DFT results

With r2SCAN + a Boltzmann size-effect model, we obtain for Mg2Ni3P (R-3m) ((11-20) top surface, current in that plane and perpendicular to [1-10-1], single crystal with fully diffuse surfaces) (remark: not checked against measurements; its bulk resistivity comes from a calculation that missed its lab check) a 295 K resistivity of a square nanowire, 5 nm × 5 nm cross-section of 52.5 μΩ-cm, a 295 K resistivity of a square nanowire, 10 nm × 10 nm cross-section of 35.2 μΩ-cm and a 295 K resistivity of a square nanowire, 20 nm × 20 nm cross-section of 26.7 μΩ-cm. Calculations on the band of the bend of SiH bonded to two Si and Sn (the higher in wavenumber of 2 such; one mode per cell) at the reacting site after the step SiH4(g) → SiH3* + H* (at the two atoms of one dimer (bare Si and bare Sn)) on clean Si(001)-2×1 (2.4 nm² cell) with DFT-PBEsol (remark: not checked against measurements; the product may have lower forms; rough, from few k-points) yield an IR intensity per cell summed over both in-plane directions of 410 km/mol. With DFT-HSE06, we obtain for a-In-Zn-O (In:Zn = 1:1) containing an H_i defect (mean over 3 sites with 1 In + 2 Zn around the site) (remark: a learned potential made the glass; not checked against measurements; in r2SCAN it would probably ionise first at some sites; a larger cell would probably lower r2SCAN's barrier at some sites) a min. hopping barrier (single hop), H moving among metals, charge state -1 of 1.09 eV. With HSE06 on r2SCAN geometries, we obtain for a Ga atom (bonded to 4 O at 1.82 to 1.89 Å) in amorphous InGaZnO4 of low density (4.75 g/cm³) (defect-free, quenched sample 2) (remark: such values missed their lab check; a learned potential made the glass) a ⁷¹Ga quadrupolar coupling constant C_Q of 16.8 MHz. Calculations on the N primary knock-on atom (PKA) in AlN (P6_3mc) (wurtzite structure, bonded to 4 Al, 192-atom cell at 0 K, kicked along [0.11 0.08 -0.19 -1], 10° from pointing at a bonded neighbour, on a line that passes 0.3 Å from the Al atom 1.9 Å ahead, one trajectory after a recoil of 51.4 eV) with r2SCAN molecular dynamics yield an E_kin of the PKA at 294.3 fs of 0.23 eV. Calculations on the Si3H8(a) → SiH3SiHSiH3(a) + H(a) step on the C49-TiSi2(021) slab terminated by Si (bulk cell with a < c < b) with harmonic transition-state theory on optB88-vdW//rev-vdW-DF2 (remark: the same calculation in rev-vdW-DF2 missed its lab check on barriers; an adsorbate has partly split; further bonds break past the saddle) yield a log10 of the rate constant of the forward reaction in s⁻¹ at 200 °C of 12.2, a log10 of the rate constant of the forward reaction in s⁻¹ at 300 °C of 12.2 and a log10 of the rate constant of the forward reaction in s⁻¹ at 400 °C of 12.2. With DFT-r2SCAN, we obtain for migration of the Ag_Mo–Va_Mo pair in Mo (path: the lowest for long-range travel) (remark: the same calculation in PBEsol missed its lab check) a migration volume (positive if pressure raises the barrier) of 0.4 Å^3, a strain derivative of the migration barrier for biaxial strain in the (110) plane (tensile positive), minimum over orientations of -61 meV/%, a rate of change of the diffusion barrier with equibiaxial tensile strain in the (110) plane, highest value over orientations of 59 meV/%, a minimum strain derivative of the migration barrier over orientations, uniaxial stress along [100] (tensile strain positive) of -7 meV/% and a max. dE_m/dε over orientations (uniaxial stress ∥ [100], tensile ε > 0) of 5 meV/%. Calculations on the reaction Hf(NMe2)4 → C8H23HfN4* + H* (by C-H scission; Hf(NMe2)4 = tetrakis(dimethylamido)hafnium) at a full inhibitor layer of (dimethylamino)dimethyl(octyl)silane (bound by SiMe2(nOct)(NMe2) → SiC12H28N* + ½ H2; 1.3 per nm²) on bare Cu(111) (1.48 nm² cell) with optB88-vdW//r2SCAN+rVV10 (remark: not checked against measurements; the inhibitors move aside, over an unknown barrier) yield a reaction energy with the products still adsorbed, referenced to the separated reactants of 0.52 eV. With LAK + Boltzmann transport with a constant relaxation time, we obtain for Pd5AgP (P4/mmm) (r2SCAN structure) (remark: the same calculation in r2SCAN missed its lab check on Hall coefficients for a constant mean free path) an ordinary R_H (B ∥ a, B → 0, 295 K) of -2.03 ×10⁻¹⁰ m³/C, a low-field ordinary Hall coeff. (295 K, B ∥ c, n-type negative) of -1.33 ×10⁻¹⁰ m³/C and a directionally averaged low-field Hall coefficient R_0 at T = 295 K of -1.79 ×10⁻¹⁰ m³/C. With r2SCAN+rVV10, we obtain for the reaction O-H* + (O)2MoCl3* → (O)3MoCl2* + HCl (later ligand exchange; following O-H* + MoCl5 → O-MoCl4* + HCl and then O-H* + O-MoCl4* → (O)2MoCl3* + HCl; the grafted Mo is bonded to two O of the surface) on amorphous SiO2 with 4.1 OH per nm² (1.45 nm² cell) (remark: this method missed its lab check on barriers; one patch of a glass that a learned potential made) an activation barrier of 0.80 eV, an energy barrier of the reverse surface reaction, from adsorbed products of 0.02 eV and an E_a,overall incl. desorption (largest energy increase from any state to a later one) of 1.07 eV. Calculations on an O atom (neighbours Ga at 1.87 Å (which has 4 O), In at 2.12 Å (5 O), In at 2.15 Å (5 O)) in amorphous phase of In-Ga-Zn-O with 2:2:1 cation stoichiometry (defect-free, quenched sample 2, 1 eV broadening, energy scale calibrated to ZnO's measured peak) with LAK with a full core hole on r2SCAN geometries (remark: not checked against measurements; a learned potential made the glass) yield an O K-edge absorption intensity at the top of peak 1 of 4 (as a cross section) of 1.10 Mb, an oxygen K-edge photoabsorption cross section at peak 2 of 4 of 0.58 Mb, an O K-edge XANES peak cross-section (peak 3 of 4) of 0.68 Mb and an oxygen K-edge X-ray absorption cross section at peak 4 of 4 of 0.43 Mb. With harmonic transition-state theory on rev-vdW-DF2, we obtain for the elementary step SiF2N(CH3)2* + * → SiFN(CH3)2* + F* on NbSi2(10-12) with Si termination (remark: this method missed its lab check on barriers) a log10 of the rate constant of the forward reaction in s⁻¹ at 200 °C of 1.3, a log10 of the rate constant of the forward reaction in s⁻¹ at 300 °C of 3.3, a log10 of the rate constant of the forward reaction in s⁻¹ at 400 °C of 4.7 and a log10 of the site-normalized backward rate constant in s⁻¹ at unit coverages, 300 °C of 7.2.